At the DFT (r2SCAN) level, trigonal YTiN2 (P3) shows a volumetric mass density of 5.54 g/cc, a ΔE vs. competing phases of 81 meV/atom, a crystal binding energy relative to isolated atoms of 6.47 eV atom⁻¹ and a total density of states (TDOS) at EF of 0.25 per eV per atom.

At the DFT (r2SCAN) level, monoclinic Nb2InSn (Cm) shows a volumetric mass density of 8.18 g/cc, a ΔE vs. competing phases of 87 meV/atom, a crystal binding energy relative to isolated atoms of 4.72 eV atom⁻¹ and a total density of states (TDOS) at EF of 0.58 per eV per atom.

At the DFT (r2SCAN) level, CaTiRhAgBi3 (P3m1) shows a volumetric mass density of 8.77 g/cc, a ΔE vs. competing phases of 152 meV/atom, a crystal binding energy relative to isolated atoms of 3.52 eV atom⁻¹ and a total density of states (TDOS) at EF of 0.14 per eV per atom.

According to DFT (r2SCAN), V2P (Pnnm) (no spin) has a volumetric mass density of 5.77 g/cc, a crystal binding energy relative to isolated atoms of 5.09 eV atom⁻¹ and a total density of states (TDOS) at EF of 0.622 per eV per atom.

At the DFT (r2SCAN) level, orthorhombic YCrS3 (Pnma) shows a volumetric mass density of 4.13 g/cc, a ΔE vs. competing phases of 19 meV/atom and a crystal binding energy relative to isolated atoms of 5.00 eV atom⁻¹.

At the DFT (r2SCAN) level, TiMo2N4 (Pnnm) shows a volumetric mass density of 6.70 g/cc, a ΔE vs. competing phases of -92 meV/atom, a crystal binding energy relative to isolated atoms of 6.05 eV atom⁻¹ and a total density of states (TDOS) at EF of 0.04 per eV per atom.

According to DFT (r2SCAN), orthorhombic Ti4Si (Ibam) has a volumetric mass density of 4.47 g/cc, a ΔE vs. competing phases of 100 meV/atom, a crystal binding energy relative to isolated atoms of 5.01 eV atom⁻¹ and a total density of states (TDOS) at EF of 0.78 per eV per atom.

At the r2SCAN+rVV10 level, Bi2IrVTe6 (Pc) shows a volumetric mass density of 8.20 g/cc, a ΔE vs. competing phases of 75 meV/atom and a crystal binding energy relative to isolated atoms of 3.56 eV atom⁻¹.

At the DFT (r2SCAN) level, monoclinic LaRuSiO5 (P2_1) shows a volumetric mass density of 6.05 g/cc, a ΔE vs. competing phases of 115 meV/atom and a crystal binding energy relative to isolated atoms of 6.26 eV atom⁻¹.

At the DFT (r2SCAN) level, Y3B2 (P-6m2) shows a volumetric mass density of 4.78 g/cc, a ΔE vs. competing phases of 59 meV/atom, a crystal binding energy relative to isolated atoms of 5.27 eV atom⁻¹ and a total density of states (TDOS) at EF of 0.59 per eV per atom.

According to DFT (r2SCAN), rhombohedral Co3RhIrPt (R3) has a volumetric mass density of 14.27 g/cc, a crystal binding energy relative to isolated atoms of 5.43 eV atom⁻¹ and a total density of states (TDOS) at EF of 0.759 per eV per atom.

According to DFT (r2SCAN), CrAgGe2 (P4/mmm) has a volumetric mass density of 7.75 g/cc, a ΔE vs. competing phases of 102 meV/atom, a crystal binding energy relative to isolated atoms of 3.43 eV atom⁻¹ and a total density of states (TDOS) at EF of 0.26 per eV per atom.